orthorhombic MoReS2Te2(110) (Imm2), 10.0 Å film by PBE → ionization potential (IP) 4.7 eV
trigonal Lu2O3(0001) (P-3m1), 11.3 Å film by PBE+D3 → ionization potential (IP) 6.3 eV